First-principles data

At the r2SCAN+rVV10 level, a 5-atom Ta cluster on monolayer MoSe2 (remark: this method missed its lab check; reactions weren't searched for, so a lower one may exist) shows an energy of a surface-bond-breaking form relative to the ground-state intact form of -2.46 eV.
At the DFT (PBEsol) level, a Cu cluster with 6 atoms on θ-TaN(0001), the next N sites being fully occupied by NH (remark: an idealized termination; the same calculation in r2SCAN+rVV10 missed its lab check; reactions weren't searched for, so a lower one may exist) shows an energy of a surface-bond-breaking form relative to the ground-state intact form of -2.15 eV.